Within LDA, RuNiCu in P3m1 is found to have a density of states N(E) averaged over approximately EF ± 0.4 eV of 1.206 states/eV per atom.
A neutral indium-site vacancy (next to 2 In and 4 Sb) in In₆AsSb₅ in P4mm (24-site supercell) was studied in rMS-RPBEl, where its density of states N(E) averaged over approximately EF ± 0.4 eV equals 0.401 states/eV per atom.
Within HSE03, Sc3SnO in Pm-3m is found to have a density of states N(E) averaged over approximately EF ± 0.4 eV of 0.832 states/eV per atom.
Within r2SCAN+SOC, neutral helium at an interstitial site in Ba₅Ca in P4/mmm (24-site supercell) is found to have a density of states N(E) averaged over approximately EF ± 0.4 eV of 1.396 states/eV per atom.
Within r2SCAN, Mg substituting for Ag (next to 12 Ag) in PtAg3 in P-6m2 (3.7% Mg) (remark: doubtful) is found to have a density of states N(E) averaged over approximately EF ± 0.4 eV of 0.295 states/eV per atom.
Within LDA, a neutral Ag-on-Mg antisite in Ca4MgAg3 in P4/mmm (32-atom cell) is found to have a density of states N(E) averaged over approximately EF ± 0.4 eV of 0.724 states/eV per atom.
Within r2SCAN, zinc replacing indium in Mg₂Ag₂In in P4/mbm (1/6 substitution) (remark: doubtful) is found to have a density of states N(E) averaged over approximately EF ± 0.4 eV of 0.248 states/eV per atom.
A neutral N interstitial in Zr4Mo4CN7 in Pm (32-atom cell) was studied in PBEsol, where its density of states N(E) averaged over approximately EF ± 0.4 eV equals 0.353 states/eV per atom.
Within HSE06, Ru₇Co₃ in P6̄m2 is found to have a density of states N(E) averaged over approximately EF ± 0.4 eV of 0.636 states/eV per atom, an electron spin polarization in an energy window around EF of -1.20 % and a maximum local spin moment of 2.276 Bohr magnetons.
Sc₂Ir₅B₂Si in P4/mbm was studied in r2SCAN, where its density of states N(E) averaged over approximately EF ± 0.4 eV equals 0.231 states/eV per atom.
Ge₂Si₃C₃ in Amm2 was studied in vdW-DF-cx, where its density of states N(E) averaged over approximately EF ± 0.4 eV equals 0.117 states/eV per atom.
Within HSE06, In substituting for Zn in Zr5Zn in P4/mmm (25% In) is found to have a density of states N(E) averaged over approximately EF ± 0.4 eV of 0.941 states/eV per atom.
Within HSE06, a neutral thallium-site vacancy (site 2 of 2) in AuTlSb in Pna2₁ (24-site supercell) is found to have a density of states N(E) averaged over approximately EF ± 0.4 eV of 0.256 states/eV per atom.
Within r2SCAN, C14 Laves phase CaCd₂ is found to have a density of states N(E) averaged over approximately EF ± 0.4 eV of 0.458 states/eV per atom.
Within SCAN, TaNbPt₁₄ in P4/mmm is found to have a density of states N(E) averaged over approximately EF ± 0.4 eV of 0.811 states/eV per atom.
Within BLYP, nitrogen replacing oxygen (site 1 of 2) in Ba₂Ir₃O₉ in I23 (1/18 substitution) is found to have a density of states N(E) averaged over approximately EF ± 0.4 eV of 0.560 states/eV per atom.
Mercury replacing zinc in CaCu₈Zn₄ in C2/m (1/8 substitution) was studied in HSE12, where its density of states N(E) averaged over approximately EF ± 0.4 eV equals 0.269 states/eV per atom.
Cu substituting for Au in BaAu in Pnma (1 in 16) was studied in PBEsol, where its density of states N(E) averaged over approximately EF ± 0.4 eV equals 0.643 states/eV per atom.
Al substituting for Si in Sc3Si2 in P4/mbm (1 in 12) was studied in r2SCAN, where its density of states N(E) averaged over approximately EF ± 0.4 eV equals 0.845 states/eV per atom.
Neutral boron at an interstitial site in WPt₆Ni in P4/mmm (32-site supercell) was studied in PBEsol, where its density of states N(E) averaged over approximately EF ± 0.4 eV equals 0.916 states/eV per atom, its electron spin polarization in an energy window around EF equals -13.40 %, its net spin magnetic moment per cell equals 2.386 Bohr magnetons and its maximum local spin moment equals 0.567 Bohr magnetons.
Zr₅Te₄ in I4/m was studied in r2SCAN, where its density of states N(E) averaged over approximately EF ± 0.4 eV equals 0.633 states/eV per atom.
Within PBEsol, MnPd₇ in Fm3̄m (remark: not the ground state) is found to have a density of states N(E) averaged over approximately EF ± 0.4 eV of 1.239 states/eV per atom, an electron spin polarization in an energy window around EF of -0.85 % and a maximum local spin moment of 4.084 Bohr magnetons.
Iridium replacing silicon in fluorite-type nickel disilicide (1/16 substitution) was studied in LDA (VWN), where its density of states N(E) averaged over approximately EF ± 0.4 eV equals 0.332 states/eV per atom.
Within mBEEF, mercury replacing indium in La₄RhIn in C2/c (1/4 substitution) is found to have a density of states N(E) averaged over approximately EF ± 0.4 eV of 0.979 states/eV per atom.
Within HSE06, a neutral N vacancy (site 3 of 8) in Ta2W5MoN8 in P1 (32-atom cell) is found to have a density of states N(E) averaged over approximately EF ± 0.4 eV of 0.316 states/eV per atom.
Sn substituting for Pt in fluorite-type PtAl2 in Fm-3m (1 in 16) was studied in LDA, where its density of states N(E) averaged over approximately EF ± 0.4 eV equals 0.366 states/eV per atom.
Hg substituting for In (site 1 of 2) in Pd12In3Sn in P4/mmm (1 in 6) was studied in SG4, where its density of states N(E) averaged over approximately EF ± 0.4 eV equals 0.760 states/eV per atom.
Ga substituting for Ge in Ti3Ir2Ge3 in P-62m (1 in 9) was studied in HSE06, where its density of states N(E) averaged over approximately EF ± 0.4 eV equals 0.472 states/eV per atom.
Neutral antisite aluminum on the zirconium sublattice in Zr₂AlN in R3̄m (52-site supercell) was studied in PBEsol, where its density of states N(E) averaged over approximately EF ± 0.4 eV equals 0.393 states/eV per atom.
Within LDA, a neutral arsenic-site vacancy (site 1 of 2) in Y₄As₃Te in P6₃/mmc (48-site supercell) is found to have a density of states N(E) averaged over approximately EF ± 0.4 eV of 0.321 states/eV per atom.
Bismuth replacing silicon in Ti₅Ge₂Si in Fmmm (1/4 substitution) was studied in LDA, where its density of states N(E) averaged over approximately EF ± 0.4 eV equals 1.089 states/eV per atom.
Within HSEsol, copper replacing gold in Nb₂AuC in R3̄m (1/7 substitution) is found to have a density of states N(E) averaged over approximately EF ± 0.4 eV of 0.407 states/eV per atom.